Q: What does r2SCAN with independent particles and HSE06's gap, where absorption reaches 1 per μm give for Ba2ZrTeO6 [No. 225]?
A: The absorption onset (α = 1 μm⁻¹) is 3.17 eV.

Q: What does DFT-r2SCAN give for Sc3HfN4 [Pm-3m] (wavelength: 633, thickness: 10)?
A: The difference in reflectivity between polarization directions at a wavelength of 633 nm is 0 points.

Q: What does r2SCAN+rVV10 give for the (11-22) surface of cesium copper selenide (CsCu3Se3) [No. 193]?
A: The vacuum work function is 4.70 eV.

Task: estimate the DFT-r2SCAN result for scandium zirconium nitride (Sc3Zr2N5) [No. 139].
Answer: atomic volume 11.6 A^3/atom

Task: estimate the r2SCAN+rVV10 result for Cd2GeSiAs4 [No. 82].
Answer: calculated density 5.34 g/cm3, energy relative to competing phases 0 meV atom⁻¹ and energy of cohesion 3.13 eV/atom

Q: What does DFT-HSE06 give for Li6TaTe3SeI3 [No. 146]?
A: The calculated Eg^dir is 2.85 eV.

Task: estimate the r2SCAN, quasi-harmonic to first order result for the La-Ni-Ir compound La2NiIr3 [No. 166].
Answer: mean linear thermal expansion coefficient at room temperature from r2SCAN 9.6 ppm/°C, linear thermal expansivity α averaged from 300 K to 1000 K using the r2SCAN meta-GGA 9.9 ppm/°C, average Grüneisen parameter at room temperature (r2SCAN) 2.12 and thermal pressure coefficient αK_T at room temperature calculated with r²SCAN 4.73 MPa/K

Task: estimate the r2SCAN's bands fitted to HSE06's (with spin-orbit coupling) result for CdP2 [Pna21].
Answer: bandgap of the input band structure (HSE06 with SOC) 2.10 eV

Task: estimate the DFT-r2SCAN result for sodium vanadium cobalt antimonide (NaV2Co2Sb3) [No. 156].
Answer: K0 68 GPa

Task: estimate the r2SCAN+rVV10 result for Bi3Te2S2 [No. 12].
Answer: atomic volume 32.1 A^3/atom

Task: estimate the optB86b-vdW result for hafnium triselenide (HfSe3) [No. 11].
Answer: net magnetic moment μ 0.00 μB/atom

Task: estimate the DFT-r2SCAN result for niobium sulfide (NbS4) [No. 124].
Answer: width of the transparency window above the lowest plasmon 0.19 eV, hyperbolic bandwidth 0.61 eV, C*ab 6, perceptual lightness L* 63, a* (CIE 1976 L*a*b*) 3 and CIELAB b* -4

Q: What does DFT-r2SCAN give for the (10-10) surface of Na2LiTaNb2O6 [No. 194]?
A: The surface energy is 1.69 J/m².

Q: What does r2SCAN+rVV10 give for the (21-30) surface of yttrium indium nitride (YIn7N8) [No. 156]?
A: The surface energy is 1.65 J/m².

Q: What does r2SCAN+U, without spin-orbit coupling, over all directions give for bismuth cobalt manganese oxide (Bi2CoMnO6) [No. 146]?
A: The electron effective mass m* is 0.70 m0.

Q: What does r2SCAN+rVV10 give for Rb2In2TeS3 [No. 15]?
A: The calculated density is 4.02 g/cm3, the energy relative to competing phases is 16 meV atom⁻¹ and the energy of cohesion is 3.43 eV/atom.

Task: estimate the HSE06 with spin-orbit coupling result for thallium bismuth diselenide (TlBiSe2) [No. 194].
Answer: energy gap Eg from HSE06 with spin-orbit interaction 0.06 eV, E_inv (HSE06, negative for inverted bands) 0.06 eV and HSE06 topologically non-trivial gap 0.00 eV

Q: What does r2SCAN+U give for calcite-type vanadium(III) borate [No. 167] (temperature: 300, grain: 50)?
A: The relative weight of four-phonon processes in the scattering of heat-conducting phonons at room temperature (r2SCAN+U Boltzmann transport) is 3.2 %, the phonon mean free path at 50% cumulative lattice thermal conductivity at room temperature (BTE, r2SCAN+U) is 42.9 nm and the ratio of polycrystalline (50 nm grains) to single-crystal lattice thermal conductivity at room temperature in r2SCAN+U is 51 %.

Task: estimate the r2SCAN+rVV10 result for Sn3TeSe2 [No. 14] (temperature: 300).
Answer: lattice thermal conductivity κL in the c direction at room temperature from the phonon BTE with the r2SCAN functional 1.34 W/m-K

Q: What does DFT-r2SCAN give for the Ti-V-W compound Ti2VW [No. 216]?
A: The K0 is 157 GPa.

Task: estimate the DFT-r2SCAN result for MgMnV(BO3)2 [No. 34].
Answer: shear modulus 65 GPa

Task: estimate the r2SCAN+rVV10 result for AlSi4C4N [No. 160].
Answer: atomic volume 10.3 A^3/atom

Task: estimate the DFT-r2SCAN result for the (10-17) surface of Tc3N2 [R-3m].
Answer: surface energy 2.24 J/m²

Q: What does r2SCAN+rVV10 give for Tl2PtSiS4 [No. 140]?
A: The ΔHf is -0.62 eV/atom.